1. amorphous GaZnO_x (Ga/Zn = 5/1), Ga atom (neighbours O at 1.84, 1.88, 1.89 and 1.98 Å; nearest metal Ga at 2.89 Å; 1.8 Å from the defect) at an O vacancy (charge +1; the missing O was bonded to 3 Ga; nearest metals Ga at 1.8 Å, Ga at 1.9 Å, Ga at 2.5 Å, Zn at 3.1 Å and Ga at 3.4 Å): HSE06 on r²SCAN geometries (remark: a learned potential made the glass; this form is never the stable one in HSE06) s-orbital spin population in the atom's PAW sphere 0.027 electrons, p-orbital spin population in the atom's PAW sphere 0.031 electrons, d-projected spin population within the atomic PAW sphere 0.011 electrons
2. pair of neutral Ni and Nb atoms in vacuum, lowest electronic state found, relative to the separate atoms: scalar-relativistic LDA (remark: not checked against measurements) two-body interaction energy at 2 Å separation -4.400 eV
3. the gas-phase dissociation TiCl4(NMe3) → TiCl4 + NMe3: ωB97M-V//ωB97X-D3(BJ) (remark: not checked against measurements) 0 K bond dissociation energy 0.73 eV
4. TiI4 adsorption complex on clean W(110), coverage 0.88 per nm², intact: r²SCAN+rVV10 (remark: this method missed its lab check; partly dissociated, with a bond stretched by over 18%; at best metastable, as a reacted form is lower in r2SCAN+rVV10) energy of adsorption, negative when adsorption is favorable -6.07 eV
5. intermetallic Al3Y [P63/mmc], aluminum-on-yttrium antisite (Al_Y): RPBE + dilute-defect thermodynamics (remark: not checked against measurements) low-T effective defect formation energy, E_f^eff, for the on-stoichiometry crystal 1.46 eV
6. gaseous HNSi⁻, doublet, anion of: iminosilylene: ωB97X-D3(BJ) (remark: more diffuse functions might bind the anion more; the ion is at best metastable) vibrational wavenumber in the harmonic approximation (mode 1 out of 3, lowest first) 592 cm^-1, vibrational wavenumber in the harmonic approximation (mode 2 out of 3, lowest first) 1015 cm^-1, vibrational wavenumber in the harmonic approximation (mode 3 out of 3, lowest first) 3540 cm^-1
7. Ni at the Σ5 (210)[001] symmetric tilt grain boundary of Rh (fcc), substituting for Rh, 1.24 solute atoms per nm²: LDA + Landauer transport (remark: the same calculation in r2SCAN missed its lab check on pure metals' clean boundaries; what a magnetic solute adds depends strongly on the functional; the functionals differ on the solute's moment; may not be converged; its magnetic state is unsure) specific resistance, ↑ spin channel only 0.695 fΩ m², specific resistance for spin-down electrons 0.695 fΩ m²
8. interstitial O in a stack of monoclinic HfO2(001) sandwiched between TaN(001) electrodes, 1.9 Å from the electrode's outer plane at interface 1, 7.5×10¹³ per cm²: r²SCAN (remark: one site in one model; the defect moves or rebonds away from this site; not checked against measurements) E_f at the electrode's EF (O2 molecule reference) -6.36 eV
9. HNCO adsorbed on the α-cristobalite SiO2 (101) surface (4.9 single silanols nm⁻²), coverage 0.61 per nm², reacted: CH2NO2 (with OH from the surface, on Si): rev-vdW-DF2//r²SCAN+rVV10 (remark: the same calculation in r2SCAN+rVV10 missed its lab check; other products may be lower) E_ads for reactive adsorption from the gas phase (negative if exothermic) -0.49 eV
10. amorphous indium gallium zinc oxide with an atomic ratio of In:Ga:Zn = 1:3:2, O atom (bonded to 3 Ga; 3.12 Å from the defect) at interstitial H (charge -1; as a hydroxyl; nearest metals Ga at 2.4 Å, Zn at 2.7 Å, Ga at 2.9 Å, In at 3.1 Å and In at 3.2 Å): LAK on r²SCAN geometries (remark: such values missed their lab check; a learned potential made the glass; metals trap two of the electrons, and in HSE06 such forms are almost never as stable as charge +1; includes a lasting rearrangement of the glass) ¹⁷O quadrupolar coupling constant C_Q 5.89 MHz
11. InGaZnO4 (amorphous), Zn atom (bonded to 4 O; 2.31 Å from the defect) at interstitial H (charge +1; as a hydroxyl; nearest metals Zn at 2.3 Å, Zn at 2.5 Å, In at 2.5 Å, In at 2.6 Å and In at 2.8 Å): r²SCAN (remark: not checked against measurements; a learned potential made the glass; without the cell's charged background, about 0.2 eV higher per unit of positive charge; with the core hole its sign may differ) initial-state ΔBE(Zn 1s) vs. the Zn mean in the defect-free film -0.31 eV, initial-state Zn 1s core-level shift (CLS) from the same atom's binding energy in the pristine structure 0.05 eV
12. reaction Ru(CH3)Cp(CO)2* + O* → Ru(CH3)(CO)2* + cyclo[CH(O)CHCHCHCH]* on Ru(0001): rev-vdW-DF2 (remark: this method missed its lab check; only an estimate, as no saddle converged) activation energy Ea (reference: reactants adsorbed separately) 1.91 eV